First-principles data

At the ωB97M-V//ωB97X-D3(BJ) level, the insertion reaction Al(CH3)2Cl + SiH2 → Al(SiH2Cl)(CH3)2 in the gas phase shows a Gibbs energy of reaction at 400 °C and 1 bar of -33.8 kJ/mol.